According to rev-vdW-DF2, the band of the C-H stretch of CH3 bonded to N (2 modes per cell) at the reacting site after the step O-HfCl3* + Me2NNH2 → O-HfCl2(NHNMe2)* + HCl (earlier: HfCl4 binds at O-H and loses Cl as HCl) on α-cristobalite SiO2(101) surface with 4.9 single silanol groups per nm² (1.6 nm² cell) (remark: the product may have lower forms) has a mean length of the stretching bonds of 1.100 Å.